Computed values

Crystal, Symmetry, Case, Method, Remark, Result
GaNi7, I4/mmm, lattice parameters set to Fe7Ga values, GGA-PBEsol, -, "near-Fermi-level density of states (DOS, window half-width ≈ 0.2 eV) 1.436 states/eV per atom; DOS spin polarization near EF -51.23 %; C11 301.4 GPa; C12 25.07 GPa; C13 181.8 GPa; C33 147.9 GPa"
InCoMn2, F-43m, -, MS-PBEl, doubtful, "near-Fermi-level density of states (DOS, window half-width ≈ 0.2 eV) 0.407 states/eV per atom; average vF 2.627 10⁵ m/s; DOS spin polarization near EF 49.48 %; largest single-site spin moment (m_max) 3.476 μB"